Computed values

[hybrid DFT (HSE06)] wurtzite AlN (P63mc), Li on Al's site next to Y on Al's site, charge -1, spin 1/2, about Cs symmetry, nucleus: Al with 4 N at 1.87 to 1.90 Å, 3.09 Å from the atom with the most spin (remark: the isotropic part lacks core polarization): ²⁷Al Fermi contact coupling A_iso = 3.43 MHz, axial part b of the aluminum-27 hyperfine interaction (A∥ = A_iso + 2b) = 0.40 MHz
[hybrid DFT (HSE06)] α-Al2O3, Zr–C complex (Zr_Al–C_Al), charge +1, spin 1/2, about C3 symmetry, nucleus: Al with 6 O at 1.77 to 2.21 Å, 3.0 Å from the atom with the most spin, mean of 3 alike (remark: this charge is never the stable one; the isotropic part lacks core polarization): ²⁷Al Fermi contact coupling A_iso = 6.30 MHz, axial part b of the aluminum-27 hyperfine interaction (A∥ = A_iso + 2b) = 1.12 MHz